Simulation summary

crystal & case & functional & remark & relative energy with respect to the average oxygen site, charge +2 [eV] \\
\hline
oxygen vacancy in amorphous InGaZnO$_{4}$ (cooling rate 270 K/ps) & mean over O sites bonded to 2 In + 1 Ga & DFT-r2SCAN & a learned potential made the glass; not checked against measurements & 0.04 \\